Simulation summary

crystal & space group & method & remark & result \\
\hline
tetragonal ordered Cs$_{0.5}$Na$_{0.5}$Mn$_2$P$_2$ & I4mm & r2SCAN & - & E$_{form}$ -0.60 eV per atom \\
monoclinic CdCrF$_4$ & P2$_1$/c & r2SCAN+U & - & calculated density 4.72 g/cc; energy relative to the most stable decomposition products 86 meV per atom \\
HgAsO3 & P-31m & r2SCAN+rVV10 & - & total magnetic moment per atom 0.00 μ_B/atom \\
rhombohedral Na$_3$PbCr$_3$O$_8$ & R$\bar{3}$m & r2SCAN+U & - & E$_{form}$ -1.96 eV per atom \\
hexagonal YCoGeH$_2$ & P6$_3$/mmc & r2SCAN & - & theoretical electronic band gap 0.00 eV \\
NaYbSi2O6 & C2/c & r2SCAN & the magnetic order is undecided & maximum on-site magnetic moment 0.94 μ_B; μ$_{0M}$ 0.00 T; energy advantage of parallel spin alignment over the best alternative arrangement 0.0 meV per magnetic atom \\
triclinic Hg$_2$TaBr$_6$ & P$\bar{1}$ & r2SCAN+rVV10 & - & E$_{form}$ -0.80 eV per atom \\
Pb2MnF6 & Imm2 & r2SCAN+U & - & theoretical E$_g$^dir 2.84 eV \\